With r²SCAN, we obtain for the (110) surface of RhIrP (F-43m) a specific surface energy of 1.95 J/m^2.

With r²SCAN, we obtain for the (10-1) surface of ZnGaAl2SiN5 (P21) a specific surface energy of 2.20 J/m^2.

With r²SCAN, we obtain for the (100) surface of GeSi2O6 (C2/c) a specific surface energy of 0.56 J/m^2.

Calculations on a Ca4WO7(101) slab (#4) with r²SCAN yield a specific surface energy of 1.16 J/m^2.

Calculations on a NbS2Cl2(001) slab (#12) with r2SCAN+D4 yield a specific surface energy of 0.10 J/m^2.

With r²SCAN, we obtain for a Ni31B30(010) slab (#12) (without spin polarization) a specific surface energy of 1.04 J/m^2.

Calculations on a chalcopyrite BeSnP2(102) slab with r²SCAN yield a specific surface energy of 1.04 J/m^2.

With r²SCAN, we obtain for an YAgF4(01-11) slab (#143) a specific surface energy of 0.69 J/m^2.

With r²SCAN, we obtain for a Sr3SnSeS3(310) slab (#221) a specific surface energy of 0.47 J/m^2.

Calculations on an Er4Mg3Si2(010) slab (#65) with r²SCAN yield a specific surface energy of 1.12 J/m^2.

With r²SCAN, we obtain for a ZrGa3(112) slab (#139) a specific surface energy of 1.32 J/m^2.

Calculations on a Lu2Mo3O12(201) slab (#113) with r²SCAN yield a specific surface energy of 0.50 J/m^2.

With r²SCAN, we obtain for the (0001) surface of Ni4Ga3Te (R3m) (no spin) a specific surface energy of 0.26 J/m^2.

With r²SCAN, we obtain for the (100) surface of LiZnAlS3 (P21) a specific surface energy of 0.48 J/m^2.

Calculations on the (0001) surface of Hf2Hg2N (P-3m1) with r²SCAN yield a specific surface energy of 0.98 J/m^2.

With r²SCAN, we obtain for a NdThB2CN3(12-32) slab (#155) (remark: may be polar) a specific surface energy of 1.55 J/m^2.

With r²SCAN, we obtain for a Ba3SrSn2RuO10(010) slab (#65) a specific surface energy of 0.63 J/m^2.

With r²SCAN, we obtain for the (111) surface of Ti4Re3Pd (P4/mmm) a specific surface energy of 2.94 J/m^2.

Calculations on a RbAg7Al7MoF32(22-1) slab (#1) with r²SCAN yield a specific surface energy of 0.52 J/m^2.

With r²SCAN, we obtain for a Ta3Re2C(111) slab (#213) a specific surface energy of 3.11 J/m^2.

With r²SCAN, we obtain for a PbLa8Ta3O21(11-1) slab (#12) a specific surface energy of 0.95 J/m^2.

Calculations on the (102) surface of Ba2LuGaSnO3 (P4/nmm) with r²SCAN yield a specific surface energy of 0.69 J/m^2.

With r2SCAN+rVV10, we obtain for the (211) surface of MgZr4Pt4Au2Pb4Sn (I-4) (remark: may be polar) a specific surface energy of 1.45 J/m^2.

With r²SCAN, we obtain for a TaReO6(010) slab (#7) a specific surface energy of 0.49 J/m^2.